1. Ta4NiIr7 (C2/m), +1% biaxial strain in the (001) plane: r2SCAN meta-GGA longest center-to-vertex distance in the Ni coordination polyhedron 2.764 Å, out-of-plane strain normal to (001) -0.989 %
2. NbNi<sub>2</sub> intermetallic (Cmcm), biaxial ε<sub>∥</sub> = -0.8%, (001) plane: r2SCAN meta-GGA longest center-to-vertex distance in the Ni coordination polyhedron 3.000 Å, out-of-plane strain normal to (001) 0.705 %
3. NiCuAg3 (Cm), at 16 GPa: r2SCAN meta-GGA longest center-to-vertex distance in the Ni coordination polyhedron 2.715 Å, ΔV/V<sub>0</sub> -9.144 %
4. NiAuIn intermetallic (Imma): r2SCAN meta-GGA longest center-to-vertex distance in the Ni coordination polyhedron 2.765 Å
5. Sc<sub>2</sub>Ni<sub>2</sub>Ge (scandium nickel germanide) (Immm), biaxial ε<sub>∥</sub> = +1%, (010) plane: r2SCAN meta-GGA longest center-to-vertex distance in the Ni coordination polyhedron 2.813 Å, out-of-plane strain normal to (010) -0.695 %
6. B33 TiNi: r2SCAN meta-GGA longest center-to-vertex distance in the Ni coordination polyhedron 2.898 Å
7. WNi<sub>2</sub> intermetallic (Immm), biaxial ε<sub>∥</sub> = +1%, (001) plane: r2SCAN meta-GGA longest center-to-vertex distance in the Ni coordination polyhedron 2.659 Å, out-of-plane strain normal to (001) -0.670 %
8. Nb<sub>4</sub>Ni intermetallic (Fmmm): r2SCAN meta-GGA longest center-to-vertex distance in the Ni coordination polyhedron 2.899 Å
9. V<sub>5</sub>Ni intermetallic (Cmmm), at a pressure of 6 GPa: r2SCAN meta-GGA longest center-to-vertex distance in the Ni coordination polyhedron 2.970 Å, ΔV/V<sub>0</sub> -2.752 %
10. MnNiO<sub>2</sub> (manganese nickel oxide) (Cmmm), at a pressure of 12 GPa: GGA-PBEsol longest center-to-vertex distance in the Ni coordination polyhedron 2.117 Å, ΔV/V<sub>0</sub> -5.836 %
11. NiPtPd8Bi2 (C2/m), at 1.5 GPa: r2SCAN meta-GGA longest center-to-vertex distance in the Ni coordination polyhedron 2.837 Å, ΔV/V<sub>0</sub> -0.904 %
12. La2NiZn (Amm2), -1.5% biaxial strain in the (001) plane: r2SCAN meta-GGA longest center-to-vertex distance in the Ni coordination polyhedron 3.139 Å, out-of-plane strain normal to (001) 2.025 %